[mBJ] Al6PAs4Sb (R3): directionally averaged hole effective mass (harmonic mean) = 0.360 m_0
[PBE+D3(BJ)] ordered WSe1.75Te0.25 (Cm), ε_[010] = +1.6%, uniaxial: directionally averaged hole effective mass (harmonic mean) = 0.846 m_0, strain energy per atom = 2.810 meV/atom, uniaxial normal stress (compression negative) = 2.749 GPa
[LDA] γ-Ge3N4 (Fd-3m) (remark: doubtful): directionally averaged hole effective mass (harmonic mean) = 0.756 m_0
[PBE] rutile NiF2, under biaxial strain of -1.6% in the (001) plane (remark: doubtful): directionally averaged hole effective mass (harmonic mean) = 5.504 m_0